Within r²SCAN, NaGe [I41/a] is found to have a heat of formation of -0.1 eV atom⁻¹. Within r2SCAN+rVV10, Na2PdPtIn [Imm2] is found to have a heat of formation of -0.3 eV atom⁻¹. Within r²SCAN, Ba4Nd2Cu5TaO14 [Pmm2] is found to have a heat of formation of -2.3 eV atom⁻¹. Within r²SCAN, BaLaYSiO3N2 [Fmmm] is found to have a heat of formation of -2.6 eV atom⁻¹. CaN7 [R-3m] was studied in r²SCAN, where its heat of formation equals -0.2 eV atom⁻¹. Within r²SCAN, Ta22TlGa5SnC16 [R3m] is found to have a heat of formation of -0.6 eV atom⁻¹. WTe2 [Pnma] was studied in r2SCAN+rVV10, where its heat of formation equals -0.1 eV atom⁻¹. As measured, WTe2 (Pmn21) has a formation enthalpy of -38 kJ/mol, or -0.131 eV/atom (single crystal, 298.15 K, fluorine combustion calorimetry). Cr3Ti2WO16 [P21/m] was studied in r2SCAN+rVV10, where its heat of formation equals -2.2 eV atom⁻¹. Mo2AlB2 [Pmmn] was studied in r²SCAN, where its heat of formation equals -0.5 eV atom⁻¹. delafossite CuScO2 [R-3m] was studied in r²SCAN, where its heat of formation equals -2.6 eV atom⁻¹. BiZn7O3F13 [P21/m] was studied in r2SCAN+rVV10, where its heat of formation equals -2.3 eV atom⁻¹. Within HSE, Se6S [C2] is found to have a heat of formation of 0.0 eV atom⁻¹.